Within rev-vdW-DF2, a sheet of HfTaSn2S8 (P2/m) (1 layer) (remark: doubtful: it includes the strain energy of another functional's geometry) is found to have a formation energy of -0.86 eV per atom. Within GGA-PBEsol, Cl substituting for O in ZnO (F-43m) (12.5% Cl) is found to have a lattice parameter a of 4.678 Å, a ⟨d⟩ from the doped site to its 4 NNs of 2.348 Å and an atomic volume change ΔΩ/Ω0 of 8.570 %. Within GGA-PBEsol, In1 Rb3 S3 (C2/m) is found to have a lattice parameter a of 8.906 Å, a lattice constant b of 13.56 Å and a c-axis length of 7.840 Å. Within PBE+D3(BJ)+SOC, In8 S3 Se3 Te2 (P3m1) is found to have a V/N of 29.4 Å³ per atom. The (001) surface of SrPtSi (P213) (13.1 Å film) was studied in PET-MAD-S 1.6 (machine-learned potential), where its surface energy σ equals 1.15 J/m2. A (110) film of SiO2 (about 11 Å thick, with Se for the outermost O) was studied in HSE06, where its calculated min. direct gap equals 3.759 eV. A neutral F vacancy (site 2 of 2) in KFeF3 (I4/mcm) (30-atom cell) was studied in LDA, where its electronic density of states near the Fermi level (within about 0.4 eV) equals 0.677 states/eV per atom, its spin polarization near the Fermi level equals -99.76 %, its net μ_spin per cell equals 23 μ_B and its highest spin moment of any atom equals 3.607 μ_B. a (010)-oriented Ge1 O4 Sn1 surface (Cmmm) (film 13.1 angstroms in thickness) was studied in LDA, where its EA equals 6.81 eV.